## SrCaAu2Ga2 (P-3m1), -1.5% uniaxial strain along [1-100]
HISS results
near-Fermi-level density of states (DOS, window half-width ≈ 0.2 eV): 0.419 states/eV per atom
strain energy E_s: 1.551 meV per atom
uniaxial stress σ (positive in tension): -1.406 GPa

## Cs2RbInF6 (R-3)
SCAN+rVV10 results
computed bandgap: 6.3 eV

## Cu2HgSiSTe2Se (Cm), +2.4% shear strain between [001] and [010]
PET-OMat-S (machine-learned potential) results
lowest zone-center optical phonon frequency (negative if imaginary): 19.83 1/cm

## Si2Al (P4/mmm)
rev-vdW-DF2 results
near-Fermi-level density of states (DOS, window half-width ≈ 0.2 eV): 0.404 states/eV per atom
average electron speed at the Fermi level: 10.13 10⁵ m/s